{"compound": "vacant Si site near the boundary between SiO₂ and a Si(111) substrate", "system": "0.7 Å into the Si from interface 2, at a site bonded to 1 O + 3 Si, Fermi level at the VBM of Si, against Si", "method": "r2SCAN meta-GGA", "remark": "one site in one model; not checked against measurements", "formation energy (q = +1) [eV]": 4.41, "formation energy (q = -1) [eV]": 3.94, "formation energy (q = -2) [eV]": 5.05}
{"compound": "silicon vacancy close to the interface between an Al₂O₃ overlayer and 4H-SiC(0001)", "system": "3.3 Å into the 4H-SiC from interface 1, the Si face, (0001), of 4H-SiC against Al2O3, at a site bonded to 4 C, Fermi level at the VBM of 4H-SiC, against Si", "method": "r2SCAN meta-GGA", "remark": "one site in one model; not checked against measurements", "formation energy (q = -1) [eV]": 8.57, "formation energy (q = -2) [eV]": 10.42, "formation energy (q = -3) [eV]": 12.80, "formation energy (q = -4) [eV]": 15.70}
{"compound": "cyclo[C(CH₃)(SiI)CHCHCHCH] adsorbed on a Sc/Si-terminated ScSi(010) slab (axes c < a < b)", "method": "RPBE//rev-vdW-DF2", "remark": "the same calculation in rev-vdW-DF2 missed its lab check; some starts fell apart, so it may be short-lived", "formation energy referenced to gas-phase CH₄, SiH₄, HI and H₂ [eV]": 7.60}
{"compound": "N(CH3)2 adsorbed on Si-terminated tetragonal MoSi2(112) precovered with 1.2 N(CH3)2 per nm²", "system": "surface cell area 1.65 nm²", "method": "optB88-vdW//rev-vdW-DF2", "remark": "the same calculation in rev-vdW-DF2 missed its lab check on clean surfaces", "formation energy taking CH₄(g), NH₃(g) and H₂(g) as reference states [eV]": 0.55}
{"compound": "acac adsorbed on Al-terminated RuAl(100) precovered with 7.4 Al per nm²", "system": "1.61 nm² cell, acac: acetylacetonate", "method": "optB88-vdW//rev-vdW-DF2", "remark": "the same calculation in rev-vdW-DF2 missed its lab check on clean surfaces", "formation energy taking CH₄(g), H₂O(g) and H₂(g) as reference states [eV]": 2.12}
{"compound": "a Si vacancy near the interface of Si2N2O on Si(001)", "system": "0.9 Å into the Si from interface 1, at a site bonded to 2 N + 2 Si, Fermi level at the VBM of Si, against Si", "method": "HSE06 hybrid DFT", "remark": "one site in one model; a nearby site is lower; a lower state of another sort isn't counted; includes a wider rearrangement of the stack; its rebonding leaves an atom further out short of a bond; not checked against measurements", "formation energy (q = +2) [eV]": 3.71, "formation energy (q = -2) [eV]": 6.46}
{"compound": "oxygen vacancy near the a-ZrO₂/a-SiO₂ interface", "system": "a-SiO₂ side, 0.3 Å from interface 2, local coordination 1 Si + 2 Zr, Fermi level at the valence band maximum of a-ZrO₂, O₂ molecule reference", "method": "r2SCAN meta-GGA", "remark": "one site in one model; includes a wider rearrangement of the stack; not checked against measurements", "formation energy (q = +2) [eV]": -1.03}
{"compound": "C₂H₅ adsorbed on Ir(111) precovered with hexafluoroacetylacetonate at 1.9 per nm²", "system": "1.61 nm² cell, hfac: hexafluoroacetylacetonate", "method": "optB88-vdW//rev-vdW-DF2", "remark": "the same calculation in rev-vdW-DF2 missed its lab check on clean surfaces", "ΔE_form (ref. CH₄(g) and H₂(g)) [eV]": 0.71}
{"compound": "HCO adsorbed on Rh(111) precovered with hexafluoroacetylacetonate at 1.3 per nm²", "system": "1.57 nm² cell, hfac: hexafluoroacetylacetonate", "method": "r²SCAN+rVV10//rev-vdW-DF2", "remark": "the same calculation in rev-vdW-DF2 missed its lab check on clean surfaces; the slab's lower magnetic state isn't used", "formation energy taking CH₄(g), H₂O(g) and H₂(g) as reference states [eV]": 1.25}
{"compound": "interstitial H near the Al₂O₃/In-terminated InP(001) interface", "system": "0.7 Å into the amorphous Al2O3 from interface 2, the lower cation-terminated (001) face of InP against Al2O3, bonded to 1 O at charge +1, bonded to 1 In at charge -1, Fermi level at the VBM of InP, against H2 molecules", "method": "r2SCAN meta-GGA", "remark": "one site in one model; not checked against measurements", "formation energy (q = -1) [eV]": 1.59}
{"compound": "Co(CO)₂ adsorbed on the AlCl-precovered (5.5 nm⁻²), Al/Co-terminated CoAl(110) surface", "system": "surface cell area 0.91 nm²", "method": "RPBE//rev-vdW-DF2", "remark": "the same calculation in rev-vdW-DF2 missed its lab check on clean surfaces; the layer rearranges into a higher form than its reference, and a lower one may exist", "ΔE_f [Co(s), CH₄(g), H₂O(g), H₂(g) reference] [eV]": 2.80}
{"compound": "BH₂(ad) on a Mo(321) slab preloaded with 1.8 acac ligands per nm²", "system": "1.67 nm² cell, acac: acetylacetonate", "method": "r²SCAN+rVV10//rev-vdW-DF2", "remark": "the same calculation in rev-vdW-DF2 missed its lab check on clean surfaces; the layer has a lower arrangement that the search missed", "ΔE_form (ref. BH₃(g) and H₂(g)) [eV]": -2.99}
{"compound": "SiH₃SiHSiH₃ adsorbed at Ni/Si-terminated NiSi(111) with 1.3 nm⁻² of pre-adsorbed iPr-amd", "system": "1.54 nm² cell, iPr-amd: N,N'-diisopropylacetamidinate", "method": "RPBE//rev-vdW-DF2", "remark": "the same calculation in rev-vdW-DF2 missed its lab check on clean surfaces; an adsorbed state may be short-lived", "ΔE_form (ref. SiH₄(g) and H₂(g)) [eV]": 0.83}
{"compound": "an O vacancy near the interface of HfO2 on GaN(0001)", "system": "2.1 Å into the amorphous HfO2 from interface 2, the N face, (000-1), of GaN against HfO2, at a site bonded to 3 Hf, Fermi level at the VBM of GaN, against O2 molecules", "method": "r2SCAN meta-GGA", "remark": "one site in one model; a lower structure may be missing; not checked against measurements", "formation energy (q = +2) [eV]": 2.48}
{"compound": "iPr-amd adsorbed on Al-terminated Ni2Al3(10-11)", "system": "iPr-amd: N,N'-diisopropylacetamidinate", "method": "RPBE//rev-vdW-DF2", "remark": "the same calculation in rev-vdW-DF2 missed its lab check", "formation energy taking CH₄(g), NH₃(g) and H₂(g) as reference states [eV]": 7.21}
{"compound": "an O vacancy near the interface of SiO2 on GaN(1-100)", "system": "1.5 Å into the amorphous SiO2 from interface 1, at a site bonded to 2 Si, Fermi level at the VBM of GaN, against O2 molecules", "method": "r2SCAN meta-GGA", "remark": "one site in one model; the defect moves or rebonds away from this site; not checked against measurements", "formation energy (q = +2) [eV]": 1.20}
{"compound": "adsorbed Al(CH₃)₂ on RhAl(110) (mixed Al/Rh termination, 15.8 Rh/nm² preadsorbed)", "system": "surface cell area 1.01 nm²", "method": "optB88-vdW//rev-vdW-DF2", "remark": "the same calculation in rev-vdW-DF2 missed its lab check on clean surfaces; an adsorbed state may be short-lived", "formation energy (reference species: Al(s), CH₄(g), H₂(g)) [eV]": -0.80, "change in adsorption energy relative to the clean surface (positive = weaker binding) [eV]": -0.60}
{"compound": "interstitial H atom close to the interface of a-Al₂O₃ with bixbyite-type In₂O₃(001)", "system": "4.9 Å into the amorphous Al2O3 from interface 2, bonded to 1 O at charge +1, bonded to 2 Al at charge -1, Fermi level at the VBM of bixbyite In2O3, against H2 molecules", "method": "r2SCAN meta-GGA", "remark": "one site in one model; its depth differs with its charge; not checked against measurements", "formation energy (q = -1) [eV]": 3.94}
{"compound": "interstitial hydrogen near the SiO₂-on-Si₀.₇₅Ge₀.₂₅(001) interface, Si₀.₇₅Ge₀.₂₅ strained to Si", "system": "0.9 Å into the amorphous SiO2 from interface 2, bonded to 1 O at charge +1, bonded to 1 Si at charge -1, Fermi level at the VBM of Si0.75Ge0.25, against H2 molecules", "method": "r2SCAN meta-GGA", "remark": "one site in one model; not checked against measurements", "formation energy (q = +1) [eV]": 1.01}
{"compound": "an As vacancy near the interface of HfO2 on GaAs(110)", "system": "3.1 Å into the GaAs from interface 1, the upper (110) face of GaAs against HfO2, at a site bonded to 4 Ga, Fermi level at the VBM of GaAs, against grey As", "method": "HISS", "remark": "one site in one model; the defect moves or rebonds away from this site; not checked against measurements", "formation energy (q = +1) [eV]": 1.86, "formation energy (q = 0) [eV]": 2.88, "formation energy (q = -1) [eV]": 3.58, "formation energy (q = -2) [eV]": 5.20}
{"compound": "SiHCl2 adsorbed on Ru/Si-terminated CsCl-type RuSi(110) precovered with 16.5 Ru per nm²", "system": "surface cell area 0.97 nm²", "method": "optB88-vdW//rev-vdW-DF2", "remark": "the same calculation in rev-vdW-DF2 missed its lab check on clean surfaces; the surface itself rearranges; the program warned about an electronic state; an adsorbed state may be short-lived", "formation energy taking HCl(g), SiH₄(g) and H₂(g) as reference states [eV]": -3.77, "change in adsorption energy relative to the clean surface (positive = weaker binding) [eV]": -0.71}
{"compound": "COOH on C₂H₅-precovered Ru(0001) (4.9 C₂H₅/nm²)", "system": "surface cell area 1.02 nm²", "method": "rev-vdW-DF2", "remark": "this method missed its lab check on clean surfaces; the layer has a lower arrangement that the search missed; the search may have missed a lower arrangement of the layer", "formation energy taking H₂O(g), CH₄(g) and H₂(g) as reference states [eV]": 1.03, "change in adsorption energy relative to the clean surface (positive = weaker binding) [eV]": 0.01}
{"compound": "Ga_i near the a-Al₂O₃/a-InGa₃Zn₂O₈ interface", "system": "6.8 Å into the amorphous InGa3Zn2O8 from interface 1, bonded to 4 O at charge +3, bonded to 1 In + 3 O at charge +1, Fermi level at the VBM of amorphous InGa3Zn2O8, against α-Ga", "method": "HISS", "remark": "one site in one model; includes a wider rearrangement of the stack; a hybrid's energy for a metal is a doubtful reference; not checked against measurements", "formation energy (q = +2) [eV]": -5.67}
{"compound": "SiHOC(CH3)(CHC(CH3)(O)) adsorbed on Pt(111)", "method": "RPBE//rev-vdW-DF2", "remark": "the same calculation in rev-vdW-DF2 missed its lab check", "formation energy referenced to gas-phase CH₄, H₂O, SiH₄ and H₂ [eV]": 4.78}
{"compound": "interstitial hydrogen near the interface between nitrided SiO₂ and 4H-SiC(11-20)", "system": "2.1 Å into the amorphous SiO2 from interface 1, bonded to 1 N at charge +1, bonded to 1 Si at charge -1, Fermi level at the VBM of 4H-SiC, against H2 molecules", "method": "HISS", "remark": "one site in one model; not checked against measurements", "formation energy (q = -1) [eV]": 4.24}
{"compound": "SiCl on Si-terminated tetragonal WSi₂(112) with 12.1 preadsorbed O atoms per nm²", "system": "surface cell area 1.24 nm²", "method": "optB88-vdW//rev-vdW-DF2", "remark": "the same calculation in rev-vdW-DF2 missed its lab check on clean surfaces; the surface itself rearranges; the layer rearranges into a higher form than its reference, and a lower one may exist; an adsorbed state may be short-lived; may include a further rebuilding of the surface", "formation energy taking SiH₄(g), HCl(g) and H₂(g) as reference states [eV]": -0.35, "change in adsorption energy relative to the clean surface (positive = weaker binding) [eV]": 0.73}
{"compound": "boron interstitial close to the SiO₂/Si₃N₄ interface", "system": "1.1 Å into the amorphous Si3N4 from interface 2, bonded to 1 N + 2 O at charge +3, bonded to 1 N + 1 O + 1 Si at charge -1, Fermi level at the VBM of amorphous Si3N4, against α-rhombohedral B", "method": "HISS", "remark": "one site in one model; not checked against measurements", "formation energy (q = +1) [eV]": -0.15}
{"compound": "SiH2Cl adsorbed on Si-terminated CoSi2(111) precovered with 0.7 iPr-dad per nm²", "system": "1.49 nm² cell, iPr-dad: 1,4-diisopropyl-1,4-diazabutadiene", "method": "optB88-vdW//rev-vdW-DF2", "remark": "the same calculation in rev-vdW-DF2 missed its lab check on clean surfaces", "formation energy taking SiH₄(g), HCl(g) and H₂(g) as reference states [eV]": -1.90}
{"compound": "SiH₃SiH₂/C54-TiSi₂(111) (Si termination, C₆H₆ precoverage 1.7 nm⁻²)", "system": "surface cell area 1.82 nm²", "method": "rev-vdW-DF2", "remark": "this method missed its lab check on clean surfaces", "ΔE_form (ref. SiH₄(g) and H₂(g)) [eV]": -0.60}
{"compound": "O vacancy near the interface of ZrO₂/SiO₂ on the Si(001) substrate", "system": "2.8 Å into the amorphous ZrO2 from interface 3, the second interface of SiO2 with ZrO2, at a site bonded to 4 Zr, Fermi level at the VBM of Si, against O2 molecules", "method": "HSE06 hybrid DFT", "remark": "one site in one model; not checked against measurements", "formation energy (q = +1) [eV]": 5.63, "formation energy (q = 0) [eV]": 6.01}
{"compound": "interstitial O in amorphous In-Zn oxide (In:Zn = 1:3)", "system": "at a site where it rests at charge 0 as a peroxide ion, with O bonded to Zn at 1.94 Å, Zn at 2.08 Å, Zn at 2.15 Å, and O bonded to Zn at 1.99 Å, Zn at 2.14 Å, Zn at 2.29 Å, Fermi level at the conduction band minimum, against ½O2", "method": "HSE06 (relaxed in HSE06)", "remark": "a learned potential made the glass; not checked against measurements, and a related check on crystals missed; one site in one model; includes a lasting rearrangement of the glass", "defect formation energy, q = -2 [eV]": -0.36}
{"compound": "Cu_i near the a-Al₂O₃/a-InGaZn₄O₇ interface", "system": "1.8 Å into the amorphous Al2O3 from interface 1, bonded to 4 O at charge +3, bonded to 4 O at charge +1, Fermi level at the VBM of amorphous InGaZn4O7, against fcc Cu", "method": "HISS", "remark": "one site in one model; a hybrid's energy for a metal is a doubtful reference; not checked against measurements", "formation energy (q = +1) [eV]": -1.99}